First-principles data

The (010) surface of ordered Mg0.5Zn0.5Se0.75Te0.25 (Cm, #8) (6.3 Å thin film) was studied in HISS (remark: doubtful: it includes the strain energy of another functional's geometry), where its specific surface energy equals 0.45 J/m^2. The (100) surface of Tl2MnSnTe4 (I-42m, #121) (12.6 Å thin film) was studied in HISS (remark: not the ground state; doubtful: it includes the strain energy of another functional's geometry), where its specific surface energy equals 0.15 J/m^2. The (11-20) surface of Hf2CSi (P63/mmc, #194) (6.5 Å thin film) was studied in LDA (remark: doubtful: it includes the strain energy of another functional's geometry), where its specific surface energy equals 2.58 J/m^2. The (11-20) surface of HfZrBiSb (P-3m1, #164) (10.3 Å thin film) was studied in PET-OMAD-S (machine-learned potential), where its specific surface energy equals 1.15 J/m^2. Within r²SCAN, the (001) surface of TiTaSn (I4/mmm) (21.9 Å film) is found to have a specific surface energy of 0.91 J/m^2. The (100) surface of SrPdSb (I41md, #109) (4.5 Å thin film) was studied in r2SCAN+SOC (remark: doubtful: it includes the strain energy of another functional's geometry), where its specific surface energy equals 0.84 J/m^2. The (10-10) surface of In5Sn (R32, #155) (6.6 Å thin film) was studied in SevenNet-l3i5 (machine-learned potential), where its specific surface energy equals 0.26 J/m^2. Within r2SCAN+rVV10, the (100) surface of Ga2MnWO8 (Cmmm, #65) (9.5 Å thin film) (remark: doubtful: it includes the strain energy of another functional's geometry) is found to have a specific surface energy of 2.26 J/m^2.